formula & symmetry & theory & computed least direct gap [eV] \\
\hline
Li2MnH4 & Fd-3m & DFT-HSE06 & 4.11 \\